compound & space group & case & theory & remark & result \\
\hline
Ru(0001), with a quarter layer of O in hcp hollows (2×2) & - & surface O atom (bonded to 3 Ru, and to Zr of the adsorbate; 0.1 Å above the adsorbate-free surface's top heavy atom) beside intact adsorbed Zr(NMe2)4, coverage 0.99 per nm² & PBEsol ΔSCF on r²SCAN+rVV10 geometries & its lab check passed, but had no case like this & binding energy of the O 1s photoemission line (zero at the Fermi level, calibrated using one measured line) 530.72 eV \\
amorphous In-Ga-Zn oxide (In:Ga:Zn = 1:1:2) & - & O atom (bonded to 2 Ga and 1 Zn; 3.13 Å from the defect) at interstitial H (charge +1; as a hydroxyl; nearest metals Ga at 2.4 Å, Zn at 2.6 Å, Zn at 2.8 Å, Ga at 2.8 Å and In at 3.0 Å) & HSE06 on r²SCAN geometries & such values missed their lab check; a learned potential made the glass & C_Q(¹⁷O) -4.36 MHz \\
hexagonal La$_{2}$O$_{3}$ & P-3m1 & vanadium dopant on a La site & r²SCAN & - & V local moment for q = +1 (PAW sphere) 0.93 μ_B; V local moment for q = 0 (PAW sphere) 1.81 μ_B; V local moment for q = -1 (PAW sphere) 2.50 μ_B; V local moment for q = -2 (PAW sphere) 2.83 μ_B; V local moment for q = -4 (PAW sphere) 2.77 μ_B \\
low-density a-InGaZnO$_{4}$ (ρ = 4.75 g/cm³) & - & O atom (bonded to 1 In, 1 Ga and 2 Zn; 3.41 Å from the defect) at an O vacancy (charge 0; the missing O was bonded to 1 Ga and 2 Zn; nearest metals Ga at 1.5 Å, Zn at 1.7 Å, Zn at 2.8 Å, In at 3.1 Å and Ga at 3.6 Å) & r²SCAN & not checked against measurements; a learned potential made the glass; with the core hole its sign may differ & initial-state O 1s core-level shift (CLS) from the mean O binding energy in the defect-free film 0.26 eV; initial-state O 1s core-level binding energy shift relative to the same atom in the defect-free structure 0.05 eV \\
m-HfO$_{2}$ & - & F dopant on an O site (FO), charge -1, at a 3-fold site of O, C1 symmetry, atom: the defect's F, with 3 Hf and 2 O as neighbours & r²SCAN & - & Einstein wavenumber ν̃_E in the stiffest direction with the remaining atoms held fixed 442 cm^-1; Einstein-oscillator wavenumber ν̃_E for one atom vibrating along its second-stiffest axis in an otherwise rigid lattice 350 cm^-1; Einstein wavenumber along the softest principal axis (all other atoms fixed) 217 cm^-1 \\
a-In-Ga-O (cation ratio In:Ga = 1:2) & - & O atom (bonded to 1 In and 2 Ga; 2.56 Å from the defect) at an O vacancy (charge +2; the missing O was bonded to 1 In and 2 Ga; nearest metals Ga at 1.8 Å, Ga at 2.2 Å, In at 2.7 Å, Ga at 3.5 Å and Ga at 3.5 Å) & HSE06 on r²SCAN geometries & such values missed their lab check; a learned potential made the glass; includes a lasting rearrangement of the glass & C_Q(¹⁷O) 6.37 MHz \\
surface reaction cyclo[C(CH$_{2}$CH$_{3}$)CH$_{2}$CH$_{2}$CH$_{2}$CH$_{2}$CH](ads) → cyclo[C(CH$_{2}$CH$_{3}$)CH$_{2}$CH$_{2}$CH$_{2}$CHCH](ads) + H(ads) on Mo(110) & - & - & rev-vdW-DF2 & not checked against measurements & reaction energy with each species adsorbed separately -0.54 eV \\
amorphous SiO$_{2}$ surface with an OH density of 4.1 nm⁻² & - & reaction O-H* + Ru(tmm)(CO)3 → O-Ru(CO)3(tmm·H)* (Ru(tmm)(CO)3 = tricarbonyl(trimethylenemethane)ruthenium) at a full inhibitor layer of butyl(dimethylamino)dimethylsilane (bound by SiMe2(nBu)(NMe2) + H* → SiC6H15* + C2H7N; 2.1 per nm²), cell footprint 1.45 nm², gas pressure set to 10 Pa & transition-state theory on HSE06-D3(BJ)//r²SCAN+rVV10 & not checked against measurements; from a constrained structure, not a true saddle; one patch of a glass that a learned potential made; the slab has a lower form; with estimated vibrations & Arrhenius activation energy of the surface reaction starting from the adsorbed state at 250 °C 1.46 eV; decadic logarithm of the rate coefficient in s⁻¹ for reaction out of the adsorbed state at 250 °C -2.2; decadic logarithm of the reverse reaction rate constant, k in s⁻¹, at 250 °C 5.9; log10 of the site-normalized forward reaction rate in s⁻¹ at 250 °C, treating the reaction as irreversible -12.3 \\
hydrogen-terminated Si(110) surface & - & reaction GeH3SiH3(g) + H* → SiH3* + GeH4(g) (exchange with a surface group; the molecule's Si atom gives one of its own H atoms to the leaving group, and takes the surface's) at a surface Si atom, periodic cell with a 1.25 nm² cross section & r²SCAN+rVV10 & not checked against measurements & adsorption energy E$_{ads}$ of the reactant (negative = exothermic) -0.24 eV; overall reaction energy ΔE (isolated reactants → isolated products) -0.05 eV; reaction energy from isolated reactants to adsorbed products (before desorption) -0.20 eV; desorption energy of the gaseous byproduct 0.15 eV \\
W(CO)$_{6}$ adsorbed on amorphous Si$_{3}$N$_{4}$ with 4.3 NH$_{2}$ and 4.3 NH per nm² & - & not dissociated, surface concentration 0.86E14 cm-2 & r²SCAN+rVV10 & not checked against measurements; one small patch, and a learned potential made the glass; the surface is metastable, as it has a lower form; at best metastable, as a reacted form is lower in r2SCAN+rVV10 & adsorption energy, negative when adsorption is favourable -0.58 eV \\
surface reaction Al(CH$_{3}$CH(CH$_{2}$)CH$_{3}$)2(ads) + RhF$_{6}$(ads) → Al(CH$_{3}$CH(CH$_{2}$)CH$_{3}$)2F(ads) + RhF$_{5}$(ads) on Al/Rh-terminated RhAl(110) & - & - & r²SCAN+rVV10//rev-vdW-DF2 & the same calculation in rev-vdW-DF2 missed its lab check; a lower minimum lies just before the saddle; further bonds break past the saddle; the top lies below the separated reactants or products & activation energy E$_{a}$ (reference: reactants adsorbed separately) -1.28 eV \\
gaseous Te(CF3)2⁺ & - & doublet, cation of: bis(trifluoromethyl)tellurium & ωB97X-D3(BJ) & - & zero-point vibrational energy (ZPVE) 0.769 eV \\
surface-bound CH$_{2}$CH on aluminum-terminated Al$_{3}$Ti(110) & - & - & r²SCAN+rVV10//rev-vdW-DF2 & the same calculation in rev-vdW-DF2 missed its lab check & energy of formation from CH$_{4}$(g) and H$_{2}$(g) 2.36 eV \\
thermal ALD of Al3Ta on Al-terminated Al3Ta(110) from Ta((CH3)3CN)(N(CH3)2)3, then AlCl3, then H2 & - & doses: 10 Pa for 2 s then 100 Pa for 10 s then 100 Pa for 10 s, with 5 s purges & a mean-field microkinetic model on r²SCAN+rVV10//rev-vdW-DF2 (worse than guessing on published processes) & this model missed its lab check; growth from the precursor alone may be false; the model has no sink for the precursor's carbon, so any that stays limits growth; some by-products' volatility is assumed; saturation is unsure, as dense layers rebuild the surface; no growth of Al3Ta, with solid AlN favoured; that may be false, as this functional puts deposition too far uphill; not yet steady & net Al GPC at 300 °C -0.032 atoms/nm²; net Ta GPC at 300 °C 0.019 atoms/nm² \\
RhSi & Pnma & freestanding 0.31-nm-thick (010)-oriented thin film, conduction along [001] at 300 K, 2 atomic planes thick & PBEsol on rescaled r²SCAN geometries & not checked against measurements; very sensitive to the Fermi level & conductance per unit width in the ballistic limit (Fermi energy shifted by -0.2 eV) 3.87 G₀/nm; conductance per unit width in the ballistic limit (Fermi energy shifted by -0.1 eV) 3.62 G₀/nm; conductance per unit width in the ballistic limit (Fermi energy shifted by +0.1 eV) 2.05 G₀/nm; conductance per unit width in the ballistic limit (Fermi energy shifted by +0.2 eV) 2.56 G₀/nm \\
gaseous Al(N(CH3)2)2I & - & - & PBE0-D3(BJ) & - & Al–N distance, centre to ligand 1.767 Å; Al–I distance, centre to ligand 2.483 Å; IAO charge on the central Al 0.97 e; net Bader charge on the Al center 2.36 e \\
bare Cu(111) & - & reaction HfCl4 → HfCl3* + Cl* at a full inhibitor layer of hexafluoroacetylacetone (enol) (bound by Hhfac → C5HO2F6* + ½ H2; 2.7 per nm²), 1.48 nm² cell & r²SCAN+rVV10 & not checked against measurements; the inhibitors move aside, over an unknown barrier; the top may be a constrained point on the way into the layer & E$_{TS}$ − E(separated reactants) 0.19 eV; inhibitor-induced shift in transition-state energy (inhibited minus uninhibited surface, each at its best site) 1.30 eV \\
InNbS$_{2}$ & P-6m2 & - & r²SCAN + Boltzmann transport with electron-phonon scattering & this method missed its lab check on Hall coefficients for a constant mean free path & ordinary low-field Hall coefficient R$_{H}$ for B ∥ a at 295 K (negative for electrons) 9.94 ×10⁻¹⁰ m³/C; low-field ordinary Hall coeff. (295 K, B ∥ c, n-type negative) 6.53 ×10⁻¹⁰ m³/C; ordinary Hall coefficient R$_{0}$ in the weak-field limit at 295 K, averaged over directions (negative for electron-like carriers) 8.81 ×10⁻¹⁰ m³/C; Hall mobility μ$_{H}$ limited by electron-phonon scattering (T = 295 K, from orientationally averaged quantities) 13 cm²/Vs \\
a-In-Ga-O (cation ratio In:Ga = 3:1) & - & O atom (bonded to 2 In and 1 Ga at 1.82 to 2.19 Å), sample 3, generated by quenching, no defect introduced & LAK on r²SCAN geometries & such values missed their lab check; a learned potential made the glass & C_Q(¹⁷O) 4.64 MHz \\
(0001)-oriented NbSi$_{2}$–O–NbSi$_{2}$ sandwich with C40-structure leads and 6.7 interlayer atoms per nm² & - & stack given from the bottom upwards, close-packed rows aligned & LAK + Landauer transport & the same calculation in r2SCAN missed its lab check on sharp joins of pure metals; an idealized interface; may not be converged & areal resistance 7.48 fΩ m²; R̄ 71.7 %; Landauer G/A 0.09590 ×10¹⁵ S/m² \\
P42/nmc HfO$_{2}$ containing 6.25 cation% Y, compensating O vacancies on 1.56% and further uncompensated O vacancies on 1.56% of the O sites & - & zero external stress, random alloy modelled by one Hf$_{30}$Y$_{2}$O$_{62}$ SQS & LDA & the same calculation in r2SCAN+rVV10 missed its lab check; the tetragonal cell is distorted, and is tetragonal only on average & energy relative to the polar orthorhombic Pca2_1 phase 19.5 meV per formula unit \\
Cu_6 adsorbed on F-for-N substituted TiN(111) (the next N layer fully replaced by F) & - & unreacted adsorbed state & r²SCAN+rVV10 & this method missed its lab check; an idealized termination & energy of the heaped or upright form less the flat-lying form -0.13 eV \\
a shorted capacitor of wurtzite AlN (0001) between MoSi2(110) electrodes & - & 8 cation planes thick, tetragonal MoSi2 strained to fit the film, abrupt single-domain model, planes counted from the interface that the polarization points away from & r²SCAN+rVV10 & not checked against measurements; an electrode reconstructed & out-of-plane polar cation–anion displacement in cation layer 7 0.59 Å; out-of-plane polar cation–anion displacement in cation layer 8 0.62 Å \\
additional zirconium atom in the amorphous Ru$_{50}$Ta$_{50}$ matrix & - & relaxed from the largest voids, site-averaged & RPBE on r²SCAN geometries & not checked against measurements; a learned potential made the glass & formation energy with μ_Zr = E(bulk Zr) 0.36 eV \\